Within r2SCAN-D4//ωB97X-D3(BJ), the gas-phase dissociation IrMe(CO)2 → IrMe(CO) + CO (remark: not checked against measurements) is found to have a ΔE_diss(0 K) of 2.28 eV.
the gas-phase dissociation HfF2(NMe2) → HfF(NMe2) + F was studied in B2GP-PLYP-D3(BJ)//ωB97X-D3(BJ) (remark: not checked against measurements), where its ΔE_diss(0 K) equals 6.74 eV.
Within B2GP-PLYP-D3(BJ)//ωB97X-D3(BJ), the gas-phase dissociation ZrEt → Zr + C2H5 (remark: not checked against measurements; a ground state's spin is unsure; an atom's spin-orbit lowering may be too small) is found to have a ΔE_diss(0 K) of 2.30 eV.
Within PBE0-D3(BJ)//ωB97X-D3(BJ), the gas-phase dissociation Cu(PMe3) → Cu + PMe3 (remark: not checked against measurements) is found to have a ΔE_diss(0 K) of 0.87 eV.
the gas-phase dissociation Sn(CH2tBu)Cl3 → SnCl3 + CH2tBu was studied in ωB97M-V//ωB97X-D3(BJ) (remark: not checked against measurements), where its ΔE_diss(0 K) equals 2.91 eV.
Within PBE0-D3(BJ)//ωB97X-D3(BJ), the gas-phase dissociation ZrF3(NMe2) → ZrF3 + NMe2 (remark: not checked against measurements) is found to have a ΔE_diss(0 K) of 3.76 eV.
the SiH2F + Br channel of gas-phase SiH2FBr dissociation was studied in CCSD(T)//ωB97X-D3(BJ) (remark: not checked against measurements), where its ΔE_diss(0 K) equals 4.11 eV.
Within CCSD(T)//ωB97X-D3(BJ), the gas-phase dissociation SiCl2(OEt) → SiCl2 + OEt (remark: not checked against measurements; a structure keeps a stray imaginary mode) is found to have a ΔE_diss(0 K) of 3.06 eV.